Simulation summary

crystal & case & theory & remark & ¹⁷O C_Q [MHz] \\
\hline
InGaZnO₄ quenched into the amorphous state at 270 K ps⁻¹ & O atom (bonded to 2 In and 1 Zn; 3.17 Å from the defect) at interstitial H (charge +1; as a hydroxyl; nearest metals Zn at 2.5 Å, Zn at 2.5 Å, In at 2.7 Å, Ga at 3.0 Å and Ga at 3.0 Å) & LAK on r2SCAN geometries & such values missed their lab check; a learned potential made the glass & 4.95 \\